Fe3Ir, (100) slab, about 8 Å thick ({0001} on the underlying hexagonal axes), with Ru for the outermost Fe
functional: DFT (LDA)
electron work function: 5.42 eV

PrCuSb2 (P4/nmm), (100) surface, 4.3 Å film
functional: rVV10+U
electron work function: 3.88 eV

ScZr2Co (Pnma), (110) slab, 7.6 Å film
functional: vdW-DF3-opt2
electron work function: 4.00 eV

Rh2CoAl (P3m1), (11-20) slab, 4.0 Å film
functional: DFT-HSE06
electron work function: 4.35 eV

BaAg2 (P6/mmm), (11-20) slab, 7.2 Å film
functional: DFT-PBEsol
electron work function: 3.08 eV

Sr2O5I (C2), (001) surface, 5.6 Å film
functional: DFT-PBEsol
electron work function: 3.59 eV

Ba3Al2GeSi, (100) slab, about 11 Å thick (on the ordered crystal's own axes), with Mg for the outermost Al
functional: DFT-HSE06
electron work function: 2.97 eV

MgIr2Zn6 (R-3m), (11-20) slab, 7.3 Å film
functional: DFT-HSE06
electron work function: 4.03 eV